First-principles data

Crystal	Symmetry	Method	Formation energy [eV/atom]	experiment
La₂SiP₂S₂	Imma, No. 74	r2SCAN	-1.17	-
Tb4Ti3O12	R-3	r2SCAN	-3.66	-
Hg2GaC	P21/c	r2SCAN	0.05	-
Cs₂Ni₂W₃O₁₂	C2/c, No. 15	r²SCAN+U	-1.97	-
ZnAl₃GeN₅	P1, No. 1	r2SCAN	-1.09	-
NaLiCaMgP₂	P3m1, No. 156	r2SCAN	-0.92	-
TlIn₂P₃S₁₂	C2, No. 5	r²SCAN+rVV10	-0.42	-
diphosphorus pentoxide	P4₁2₁2, No. 92	r2SCAN	-2.09	P4O10 (phase not stated): formation enthalpy = -3096 kJ/mol (298 K)